Calculated properties

* Nb2CrPt9 in P63/mmc: DFT (PBE) lattice parameter a 5.623 Å, lattice parameter c 13.81 Å
* TiMo2TaS8 in P-6m2: r2SCAN+D3(BJ) calculated bandgap 0.0 eV
* YSc4GaN6 in P2/m, +4.5% uniaxial strain along [100]: DFT (PBEsol) atomic volume 12 Å³/atom
* UCr2 in Imma: r2SCAN meta-GGA atomic volume 15 Å³/atom
* Ir2RhCu21 in P2/m: r2SCAN meta-GGA atomic volume 12 Å³/atom
* SrPt3B in P4mm, cell parameters taken from CaPt3B: r2SCAN meta-GGA DOS within ~0.2 eV of EF 0.324 states/eV per atom, Voigt–Reuss–Hill shear modulus 60.06 GPa, VRH-averaged elastic modulus E 163.9 GPa, elastic stiffness constant C11 270.2 GPa, elastic stiffness constant C12 177.9 GPa, elastic stiffness constant C13 162.4 GPa
* Pt5Al3 in Cmmm: r2SCAN+SOC atomic volume 15 Å³/atom
* V8CrMo3 in C2/m: HSE06 hybrid DFT (remark: doubtful: it includes the strain energy of another functional's geometry) E_form 0.0 eV per atom
* HfZr2MoTe8 in C2/m: r2SCAN+rVV10 Mo-site bond length averaged over the 6 nearest neighbours 2.793 Å
* Ba2SnTe3 in C2/c, under biaxial strain of +1.5% in the (001) plane, other dimensions fixed: MACE-MPA-0 (machine-learned potential) strain-induced change in total energy 3.657 meV per atom, average in-plane normal stress (+ tensile, − compressive) 0.915 GPa
* Cd8SeTe7 in Pmm2: DFT-LDA me* 0.03 m0
* GaBi4Se7 in P-3m1: vdW-DF3-opt1 DOS within ~0.4 eV of EF 0.235 states/eV per atom
* YHfNO2 in I212121, P = 20 GPa: r2SCAN+rVV10 atomic volume 12 Å³/atom
* Ti4MoPt3 in P4/mmm: DFT (PBEsol) atomic volume 15 Å³/atom
* MgAu4P2 in P42/mnm: r2SCAN meta-GGA D_calc 11.08 g/cm^3, mean NN distance 2.398 Å, lattice parameter a 8.044 Å, lattice parameter c 4.049 Å, Au-site bond length averaged over the 9 nearest neighbours 2.923 Å
* TiWMoSe6 in P3m1: r2SCAN meta-GGA (remark: doubtful: it includes the strain energy of another functional's geometry) E_form -0.8 eV per atom